formula	case	functional	remark	result
amorphous HfO2 surface with an OH density of 6.7 nm⁻²	reaction O-H* + ZrCp(NMe2)3 → O-Zr(C5H5)(NMe2)2* + HNMe2 (ZrCp(NMe2)3 = (cyclopentadienyl)tris(dimethylamido)zirconium) at a full inhibitor layer of butanethiol (bound by BuSH + OH* → C4H9S* + H2O; 3.3 per nm²), less one molecule per cell,, 1.19 nm² slab cell, gas phase at 10 Pa	transition-state theory on optB88-vdW//r²SCAN+rVV10	not checked against measurements; an unconfirmed saddle; one patch of a glass that a learned potential made; with estimated vibrations	Arrhenius Ea of the reaction from the adsorbed state at 250 °C 0.40 eV; log10 of the first-order rate constant for reaction of the adsorbed species, in s⁻¹, at 250 °C 6.6; log10 of the reverse rate constant in s⁻¹ at 250 °C 6.9; log10 of the probability of reaction per gas-surface collision at 250 °C -1.2
bare TiN(100)	reaction [C6H5N]H* + AlHMe2 → [C6H5N]AlHMe* + CH4 (AlHMe2 = hydridodimethylaluminium) at a full inhibitor layer of aniline (bound by aniline → C6H6N* + ½ H2; 4.5 per nm²), 1.78 nm² cell, gas at 10 Pa	transition-state theory on r²SCAN+rVV10	not checked against measurements; from a constrained structure, not a true saddle; the top may be a constrained point on the way into the layer; with estimated vibrations	Arrhenius Ea of the reaction from the adsorbed state at 250 °C 1.07 eV; log10 of the first-order pre-exponential factor for reaction of the adsorbed species in s⁻¹ at 250 °C 13.5; log10 of the first-order rate constant for reaction of the adsorbed species, in s⁻¹, at 250 °C 3.1; log10 of the reverse rate constant in s⁻¹ at 250 °C -3.5; log10 of the probability of reaction per gas-surface collision at 250 °C -10.9
bare W(110)	reaction Hf(MeCp)2Me(OMe) → C14H19HfO* + H* (by C-H scission; Hf(MeCp)2Me(OMe) = methoxo(methyl)bis(methylcyclopentadienyl)hafnium) at a full inhibitor layer of aniline (bound by aniline → C6H6N* + ½ H2; 2.7 per nm²), 1.48 nm² cell, gas at 10 Pa	transition-state theory on rev-vdW-DF2//r²SCAN+rVV10	not checked against measurements; with estimated vibrations	Arrhenius Ea of the reaction from the adsorbed state at 250 °C 0.74 eV; log10 of the first-order rate constant for reaction of the adsorbed species, in s⁻¹, at 250 °C 3.5; log10 of the reverse rate constant in s⁻¹ at 250 °C 4.8; log10 of the probability of reaction per gas-surface collision at 250 °C -8.1
bare Ru(0001)	reaction C11H19O2* + H2 → Hthd + H* at a full inhibitor layer of 2,2,6,6-tetramethyl-3,5-heptanedione (enol) (bound by Hthd → C11H19O2* + ½ H2; 1.9 per nm²), 1.57 nm² cell, gas at 10 Pa	transition-state theory on r²SCAN+rVV10	this method missed its lab check on layers' densities and losses; a barrierless path may exist	Arrhenius Ea of the reaction from the adsorbed state at 250 °C 0.42 eV; log10 of the first-order pre-exponential factor for reaction of the adsorbed species in s⁻¹ at 250 °C 11.7; log10 of the first-order rate constant for reaction of the adsorbed species, in s⁻¹, at 250 °C 7.7; log10 of the reverse rate constant in s⁻¹ at 250 °C 6.4; log10 of the probability of reaction per gas-surface collision at 250 °C -4.0
amorphous SiO2 surface with an OH density of 4.1 nm⁻²	reaction O-H* + AlHMe2 → O-AlHMe* + CH4 (AlHMe2 = hydridodimethylaluminium), 1.45 nm² slab cell, gas phase at 10 Pa	transition-state theory on r²SCAN+rVV10	this method missed its lab check on sticking probabilities; one patch of a glass that a learned potential made; the slab has a lower form	Arrhenius Ea of the reaction from the adsorbed state at 250 °C 0.24 eV; log10 of the first-order pre-exponential factor for reaction of the adsorbed species in s⁻¹ at 250 °C 12.4; log10 of the first-order rate constant for reaction of the adsorbed species, in s⁻¹, at 250 °C 10.1; log10 of the reverse rate constant in s⁻¹ at 250 °C 1.4; log10 of the probability of reaction per gas-surface collision at 250 °C 0.0
hydroxylated monoclinic ZrO2(-111), with 4.5 bridging OH per nm², carrying the product of O-H* + Mo(NtBu)2(NMe2)2 → O-Mo(NtBu)2(NMe2)* + HNMe2	reaction Mo(NtBu)2(NMe2)* + H2 → MoH(NtBu)2* + HNMe2, 1.33 nm² slab cell, gas phase at 10 Pa	transition-state theory on HSE06-D3(BJ)//r²SCAN+rVV10	not checked against measurements	Arrhenius Ea of the reaction from the adsorbed state at 250 °C 1.73 eV; log10 of the first-order rate constant for reaction of the adsorbed species, in s⁻¹, at 250 °C -6.1; log10 of the reverse rate constant in s⁻¹ at 250 °C -3.4; Arrhenius desorption energy E_des of the gaseous product, T = 250 °C 0.79 eV; log10 k in s⁻¹ for the product desorption step at 250 °C 10.0; log10 of the probability of reaction per gas-surface collision at 250 °C -18.8
clean (111) facet of Cu	reaction C6H9* + H2O → BuCCH + OH* at a full inhibitor layer of 1-hexyne (bound by BuCCH → C6H9* + ½ H2; 6.1 per nm²), 1.48 nm² slab cell, gas phase at 10 Pa	transition-state theory on rev-vdW-DF2//r²SCAN+rVV10	r2SCAN+rVV10 missed its lab check on layers' densities and losses; includes a rearrangement of the surface	Arrhenius Ea of the reaction from the adsorbed state at 250 °C 0.64 eV; log10 of the first-order rate constant for reaction of the adsorbed species, in s⁻¹, at 250 °C 4.7
β-Si3N4(0001) surface terminated with 6.0 OH nm⁻² and 6.0 NH nm⁻²	reaction O-H* + MoCl5 → O-MoCl4* + HCl at a full inhibitor layer of bis(dimethylamino)dimethylsilane (bound by SiMe2(NMe2)2 + H* → SiC4H12N* + C2H7N; 2.0 per nm²), 1.50 nm² slab cell, gas phase at 10 Pa	transition-state theory on optB88-vdW//r²SCAN+rVV10	not checked against measurements; the slab has a lower form; with estimated vibrations	Arrhenius Ea of the reaction from the adsorbed state at 400 °C 2.30 eV; log10 of the first-order rate constant for reaction of the adsorbed species, in s⁻¹, at 400 °C -5.1; log10 of the probability of reaction per gas-surface collision at 400 °C -16.8
H-passivated Ge(100)-2×1 with each dimer atom bonded to one H	reaction Ge-H* + AsH3 → Ge-AsH2* + H2, 1.28 nm² slab cell, gas phase at 10 Pa	transition-state theory on ωB97M-V//r²SCAN+rVV10	r2SCAN+rVV10 missed its lab check on sticking probabilities; a lower path may exist	Arrhenius Ea of the reaction from the adsorbed state at 250 °C 2.34 eV; log10 of the first-order rate constant for reaction of the adsorbed species, in s⁻¹, at 250 °C -10.4; log10 of the reverse rate constant in s⁻¹ at 250 °C -14.0; log10 of the probability of reaction per gas-surface collision at 250 °C -22.9
wurtzite-type CoO(0001) surface with a bridging OH coverage of 5.7 nm⁻² (model of the native oxide of Co)	reaction O-H* + Mo(NtBu)2(NMe2)2 → O-Mo(NtBu)2(NMe2)* + HNMe2 (Mo(NtBu)2(NMe2)2 = bis(tert-butylimido)bis(dimethylamido)molybdenum), 1.40 nm² slab cell, gas phase at 10 Pa	transition-state theory on rev-vdW-DF2//r²SCAN+rVV10	this method missed its lab check on sticking probabilities; this method nearly closes the oxide's gap	Arrhenius Ea of the reaction from the adsorbed state at 250 °C 0.14 eV; log10 of the first-order rate constant for reaction of the adsorbed species, in s⁻¹, at 250 °C 11.6; log10 of the reverse rate constant in s⁻¹ at 250 °C 5.3; log10 of the probability of reaction per gas-surface collision at 250 °C 0.0
bare Mo(110)	reaction MoO2Cl2 → MoO2Cl2* (between the inhibitors) at a full inhibitor layer of hexanethiol (bound by HexSH → C6H13S* + ½ H2; 5.9 per nm²), 1.54 nm² cell, gas at 10 Pa	transition-state theory on optB88-vdW//r²SCAN+rVV10	not checked against measurements; from a constrained structure, not a true saddle; the inhibitors move aside, over an unknown barrier; the top may be a constrained point on the way into the layer; with estimated vibrations	Arrhenius Ea of the reaction from the adsorbed state at 400 °C 2.15 eV; log10 of the first-order rate constant for reaction of the adsorbed species, in s⁻¹, at 400 °C -4.0; log10 of the probability of reaction per gas-surface collision at 400 °C -16.2
(3 OH + 1 H2O) per 4 top Ga atoms on GaN(0001)	reaction Mo(CO)6 → Mo(CO)5* + CO, 1.05 nm² slab cell, gas phase at 10 Pa	transition-state theory on rev-vdW-DF2//r²SCAN+rVV10	this method missed its lab check on sticking probabilities; the polar slab has an unscreened field; the slab has a lower form	Arrhenius Ea of the reaction from the adsorbed state at 250 °C 1.43 eV; log10 of the first-order rate constant for reaction of the adsorbed species, in s⁻¹, at 250 °C -1.0; log10 of the reverse rate constant in s⁻¹ at 250 °C 6.1; log10 of the probability of reaction per gas-surface collision at 250 °C -15.5
amorphous Al2O3 surface with an OH density of 7.2 nm⁻²	reaction [C8H19O3P]* + Mo(CO)6 → [C8H19O3P]Mo(CO)5* + CO at a full inhibitor layer of octylphosphonic acid (bound by OctPO3H2 → OctPO3H2*; 4.5 per nm²), 1.11 nm² slab cell, gas phase at 10 Pa	transition-state theory on ωB97M-V//r²SCAN+rVV10	not checked against measurements; from a constrained structure, not a true saddle; one patch of a glass that a learned potential made; the reference layer relaxed to a lower form; the slab has a lower form; with estimated vibrations	Arrhenius Ea of the reaction from the adsorbed state at 250 °C 4.93 eV; log10 of the first-order rate constant for reaction of the adsorbed species, in s⁻¹, at 250 °C -35.3; log10 of the probability of reaction per gas-surface collision at 250 °C -47.3
Si(100)-(2×1), with one H on each dimer atom, carrying the product of Si-H* + Ru(dmpd)2 → Si-Ru(dmpd)* + Hdmpd (with further changes of bonds)	reaction RuH(dmpd)* + H2 → RuH2* + Hdmpd, 1.18 nm² slab cell, gas phase at 10 Pa	transition-state theory on rev-vdW-DF2//r²SCAN+rVV10	not checked against measurements; a higher saddle may lie on the way; includes a rearrangement of the surface; other bonds change too; the precursor's own reaction is doubtful	Arrhenius Ea of the reaction from the adsorbed state at 250 °C 0.97 eV; log10 of the first-order rate constant for reaction of the adsorbed species, in s⁻¹, at 250 °C 5.4; log10 of the gross forward rate per site in s⁻¹ at 250 °C, not corrected for the reverse reaction -5.2
a-MoO3 with 4.1 OH/nm² (Mo native oxide model)	reaction C2H5O* + H2O → EtOH + OH* at a full inhibitor layer of ethanol (bound by EtOH + OH* → C2H5O* + H2O; 3.4 per nm²), 1.46 nm² slab cell, gas phase at 10 Pa	transition-state theory on r²SCAN+rVV10	this method missed its lab check on layers' densities and losses; one patch of a glass that a learned potential made	Arrhenius Ea of the reaction from the adsorbed state at 250 °C 0.66 eV; log10 of the first-order pre-exponential factor for reaction of the adsorbed species in s⁻¹ at 250 °C 12.1; log10 of the first-order rate constant for reaction of the adsorbed species, in s⁻¹, at 250 °C 5.8; log10 of the probability of reaction per gas-surface collision at 250 °C -6.7
bare CoSi2(111) with the surface stacking sequence Si/Co/Si	reaction Hf(NMe2)4 → Hf(NMe2)3* + NMe2* (Hf(NMe2)4 = tetrakis(dimethylamido)hafnium) at a full inhibitor layer of aniline (bound by aniline → C6H6N* + H*; 3.6 per nm²), 1.10 nm² slab cell, gas phase at 10 Pa	transition-state theory on optB88-vdW//r²SCAN+rVV10	not checked against measurements; a surface atom is drawn up, over an unknown barrier; from a constrained structure, not a true saddle; with estimated vibrations	Arrhenius Ea of the reaction from the adsorbed state at 250 °C 3.77 eV; log10 of the first-order rate constant for reaction of the adsorbed species, in s⁻¹, at 250 °C -28.9; log10 of the probability of reaction per gas-surface collision at 250 °C -39.4
Si0.5Ge0.5(100) surface with each dimer's Si bearing OH and its Ge bearing H, on alternate sides of the dimer row	reaction O-H* + HfCl4 → O-HfCl3* + HCl at a full inhibitor layer of (dimethylamino)trimethylsilane (bound by SiMe3(NMe2) + H* → SiC3H9* + C2H7N; 3.3 per nm²), less one molecule per cell,, 1.22 nm² slab cell, gas phase at 10 Pa	transition-state theory on HSE06-D3(BJ)//r²SCAN+rVV10	not checked against measurements; one random arrangement of the alloy; with estimated vibrations	Arrhenius Ea of the reaction from the adsorbed state at 250 °C 0.86 eV; log10 of the first-order rate constant for reaction of the adsorbed species, in s⁻¹, at 250 °C 4.8; log10 of the reverse rate constant in s⁻¹ at 250 °C 10.9; log10 of the probability of reaction per gas-surface collision at 250 °C -1.0